Simulation summary

r²SCAN+rVV10 run on wurtzite lithium fluoride finished: density = 2.21 g/cm³, energy above competing phases = 44 meV/atom, cohesive energy = 4.41 eV/atom [experiment: LiF (Fm-3m): density = 2.6 g/cm³ (single crystal, 293 K); LiF (NaCl type, Fm-3m): cohesive energy = 4.42 eV per atom]
r²SCAN+rVV10, averaged at 300 K run on NbS3Se (space group P1) finished: mean hole mass = 0.91 mₑ
r2SCAN run on Zr-Pd-Cu-Bi compound ZrPdCuBi (space group F-43m) finished: volume = 18.8 Å³ per atom
r²SCAN+rVV10 run on rubidium thallium chromium oxide RbTl2Cr3O12 (space group C2/m) finished: volume = 16.2 Å³ per atom